Calculated properties

AuGe2Te2 (C2/c) was studied in r²SCAN+rVV10, where its intraband plasma frequency equals 3.21 eV, its Fermi velocity v$_F$ (rms) equals 5.81 ×10⁵ m/s, its ρ·λ equals 29.2 ×10⁻¹⁶ Ω m², its ħω_p,min equals 2.76 eV, its plasma frequency along the direction where it is highest equals 3.52 eV and its best-axis ρλ equals 26.1 ×10⁻¹⁶ Ω m².
Within r2SCAN, NiSn$_4$ (Ccce) is found to have a volume-normalized absorption cross section of a small nanosphere in water (400–700 nm) of 8.2 μm²/μm³ and a volume-normalized absorption cross section of a small nanosphere in water (700–1350 nm) of 2.6 μm²/μm³.
Within r2SCAN, Ba$_2$Pd$_6$CuSb (C2/m) is found to have a L* value of 78, a CIELAB a* of -3, a colour coordinate b* of 2 and a C* (CIELAB color) of 3.
Within r2SCAN, Sr3Zn9Ga2 (Immm) is found to have an occupation n_3d per Zn atom of 10, a centroid of the occupied Zn 3d PDOS (E$_F$ = 0) of -7.49 eV, an occupation n_4s per Ga atom of 1.7, a centroid of the occupied Ga 4s PDOS (E$_F$ = 0) of -6.33 eV, an occupation n_4p per Ga atom of 3.4 and a centroid of the occupied Ga 4p PDOS (E$_F$ = 0) of -2.75 eV.
Within r²SCAN+rVV10, GaSe$_2$ (P-1) is found to have a ΔE$_f$ of -0.48 eV per atom.
PdSeF$_6$ (R-3) was studied in r2SCAN, where its electron DOS effective mass equals 11 m_0, its CB effective density of states at room temperature equals 8.8e+20 cm^-3, its energy difference from the first conduction band to the next with the same spin equals 0.02 eV, its effective hole mass equals 1.7 m_0, its m$_{dh}$* equals 1.9 m_0 and its valence-band effective DOS at room temperature equals 6.7e+19 cm^-3.
Ru$_4$Rh$_7$Pt (P-1) was studied in r2SCAN, where its NN Ru–Rh separation equals 2.61 Å, its smallest rhodium–rhodium separation d$_{min}$ equals 2.62 Å and its NN Rh–Pt separation equals 2.68 Å.
Within r²SCAN+rVV10, CsLi$_3$I$_4$ (Pm) is found to have a Bader partial charge averaged over Cs sites of 0.82 e, a Bader partial charge averaged over Li sites of 0.89 e and a Bader partial charge averaged over I sites of -0.87 e.
Cs$_3$SrNp$_2$O$_9$ (P3m1) was studied in r²SCAN+U, where its net spin moment with SOC equals 0.94 μB per formula unit.
La$_2$Ni$_2$Zn (Cmmm) was studied in r2SCAN, where its density of electronic states at ε$_F$ equals 0.77 per eV per atom.
Within r²SCAN+rVV10, C$_{10}$H$_8$O$_3$ (P-1) is found to have a hydrostatic pressure coefficient of the energy gap of -154 meV/GPa, a computed bandgap volume deformation potential α$_V$ of 2.10 eV, a computed hydrostatic deformation potential of the lowest direct gap (dE/d ln V) of 1.57 eV and an incompressibility K of 13.6 GPa.
NbN$_2$F$_5$ (Imm2) was studied in r²SCAN+rVV10, where its elastic stiffness constant C$_{44}$ equals 9.9 GPa, its elastic stiffness constant C$_{55}$ equals 7.6 GPa and its elastic stiffness constant C$_{66}$ equals 0.4 GPa.
Within r2SCAN, Ac$_2$UNpN$_6$ (Fm-3m) is found to have a net magnetization of 0.074 T.
Within r2SCAN, Ba$_2$Sn$_3$ (Cmce) is found to have a computed E$_g$ of 0.00 eV.
ZrSn2F8 (C2/m) was studied in r²SCAN+rVV10, where its average Bader volume per Zr atom equals 9.7 Å^3, its average Bader volume per Sn atom equals 18.7 Å^3 and its average Bader volume per F atom equals 12.7 Å^3.
Ta$_4$Sb (I4/m) was studied in r2SCAN, where its average Bader volume per Ta atom equals 17.5 Å^3 and its average Bader volume per Sb atom equals 22.8 Å^3.